When an O vacancy in the interface region of SiO2 on Si(001), model 2 (2.5 Å into the amorphous SiO2 from interface 1, at a site bonded to 2 Si, Fermi level at the VBM of Si, against O2 molecules) is calculated with r²SCAN (remark: one site in one model; not checked against measurements), the formation energy of the +2 charge state is 9.12 eV, the formation energy of the +1 charge state is 8.37 eV and the formation energy of the 0 charge state is 6.00 eV. We ran PBEsol on r2SCAN geometries on Vac_{Nb}⁰ in Nb4N3 (I4/mmm) (remark: not checked against measurements) and found that its defect formation energy with the Nb chemical potential set to bulk Nb is 2.21 eV. We ran optB88-vdW//rev-vdW-DF2 on Al(N(CH3)2)3Cl adsorbed on Al-terminated θ-CuAl2(001) (remark: the same calculation in rev-vdW-DF2 missed its lab check) and found that its ΔE_form, energy zero set by solid Al and CH4, NH3, HCl and H2 gases is -0.22 eV. We ran optB88-vdW//rev-vdW-DF2 on AlCl4 adsorbed on the Al-terminated (110) surface of γ-TiAl (remark: the same calculation in rev-vdW-DF2 missed its lab check) and found that its formation energy w.r.t. Al(s) + HCl(g) + H2(g) is -6.42 eV. We ran optB88-vdW//rev-vdW-DF2 on incoming H atom adsorbed on Ru(0001) with 5.9 Cl per nm² already on the surface (1.02 nm² cell) (remark: the same calculation in rev-vdW-DF2 missed its lab check on clean surfaces) and found that its formation energy relative to H2(g) is -0.36 eV and its E_ads − E_ads(clean surface), positive if weaker is 0.19 eV. When Ti(N(CH3)2)2Cp adsorbed on Si-terminated C54-TiSi2(111) is calculated with rev-vdW-DF2 (remark: this method missed its lab check), the formation energy referenced to solid Ti and gas-phase CH4, NH3 and H2 is 6.15 eV. We ran r2SCAN+rVV10//rev-vdW-DF2 on Al(CH3)F on the mixed aluminum/rhodium-terminated RhAl (110) surface (remark: the same calculation in rev-vdW-DF2 missed its lab check) and found that its formation energy referenced to solid Al and gas-phase CH4, HF and H2 is -2.60 eV. We ran HSE06 (relaxed in HSE06) on a-In-Ga-O (In:Ga = 1:1) containing an H_i defect (mean over sites, Fermi level at the conduction band minimum, against ½H2) (remark: a learned potential made the glass; not checked against measurements; some of its traps are shallow in r2SCAN, and may ionise in a larger cell) and found that its energy required to form the defect in charge state -1 is 0.71 eV. When interstitial H near the interface of nitrided SiO2 on 4H-SiC(11-20) (6.8 Å into the 4H-SiC from interface 2, bonded to 1 C at charge +1, bonded to 4 Si at charge -1, Fermi level at the VBM of 4H-SiC, against H2 molecules) is calculated with HISS (remark: one site in one model; not checked against measurements), the formation energy of the +1 charge state is 0.39 eV, the formation energy of the 0 charge state is 3.16 eV and the formation energy of the -1 charge state is 4.68 eV. We ran optB88-vdW//rev-vdW-DF2 on atomic Si adsorbed on Co/Si-terminated CoSi(100) (remark: the same calculation in rev-vdW-DF2 missed its lab check) and found that its formation energy w.r.t. SiH4(g) + H2(g) is -0.15 eV. We ran HSE on an interstitial N2 molecule in amorphous In-Ga-Zn oxide (In:Ga:Zn = 1:4:1) (at a site beside a void where it rests at charge 0 as an N2 molecule, with N bonded to no metal, and N bonded to no metal, Fermi level at the conduction band minimum, against N2 gas) (remark: a learned potential made the glass; not checked against measurements; without dispersion; one site in one model) and found that its energy required to form the defect in charge state 0 is 1.08 eV. When interstitial O in amorphous In-Ga-Zn-O with an In:Ga:Zn atomic ratio of 4:1:1 (at a site where it rests at charge 0 as a peroxide ion, with O bonded to In at 2.12 Å, Ga at 2.18 Å, and O bonded to Zn at 1.97 Å, In at 2.12 Å, Fermi level at the conduction band minimum, against ½O2) is calculated with HSE (remark: a learned potential made the glass; not checked against measurements, and a related check on crystals missed; one site in one model; includes a lasting rearrangement of the glass), the energy required to form the defect in charge state 0 is 0.99 eV and the energy required to form the defect in charge state -2 is -1.20 eV.